Calculated properties

Ag3Ga6Mg (No. 36) was studied in r2SCAN meta-GGA, where its ρ × λ (worst axis) equals 22.5 ×10⁻¹⁶ Ω m².
CaIrSnZn (No. 36) was studied in r2SCAN meta-GGA, where its ρ × λ (worst axis) equals 38.5 ×10⁻¹⁶ Ω m².
CuGe2Pd8 (No. 71) was studied in r2SCAN meta-GGA, where its ρ × λ (worst axis) equals 17.3 ×10⁻¹⁶ Ω m².
Mn6O12V (No. 148) was studied in r2SCAN+U, where its ρ × λ (worst axis) equals 63.2 ×10⁻¹⁶ Ω m² and its current spin polarisation P equals 100 %.
Within r2SCAN meta-GGA, MgPd5 (No. 12) is found to have a ρ × λ (worst axis) of 11.0 ×10⁻¹⁶ Ω m².
Within r2SCAN meta-GGA, IrNi4Pt4 (No. 139) is found to have a ρ × λ (worst axis) of 8.99 ×10⁻¹⁶ Ω m² and a current spin polarisation P of 38 %.
Within r2SCAN+U, Ac4FeNi3O12 (No. 2) is found to have a ρ × λ (worst axis) of 55.6 ×10⁻¹⁶ Ω m² and a current spin polarisation P of 100 %.
Within r2SCAN meta-GGA, BaPd2Al9 (P6/mmm) is found to have a ρ × λ (worst axis) of 22.7 ×10⁻¹⁶ Ω m².
Au6Mg5Sc (No. 71) was studied in r2SCAN meta-GGA, where its ρ × λ (worst axis) equals 14.5 ×10⁻¹⁶ Ω m².
Bi2InPd3 (No. 63) was studied in r2SCAN meta-GGA, where its ρ × λ (worst axis) equals 16.4 ×10⁻¹⁶ Ω m².
Al12La2Pt7 (No. 174) was studied in r2SCAN meta-GGA, where its ρ × λ (worst axis) equals 58.9 ×10⁻¹⁶ Ω m².
AlSr3 (No. 63) was studied in r2SCAN meta-GGA, where its ρ × λ (worst axis) equals 85.7 ×10⁻¹⁶ Ω m² and its current spin polarisation P equals -25 %.
Al4CoCuNi2 (No. 166) was studied in r2SCAN meta-GGA, where its ρ × λ (worst axis) equals 37.6 ×10⁻¹⁶ Ω m².
Within r2SCAN meta-GGA, ordered ZrNiPdIn0.5Al0.5 (No. 115) is found to have a ρ × λ (worst axis) of 13.1 ×10⁻¹⁶ Ω m².
Within r2SCAN meta-GGA, Ba2Pd6SbSi (No. 166) is found to have a ρ × λ (worst axis) of 33.8 ×10⁻¹⁶ Ω m².
MgAlSi (P4/nmm) was studied in r2SCAN meta-GGA, where its ρ × λ (worst axis) equals 20.5 ×10⁻¹⁶ Ω m².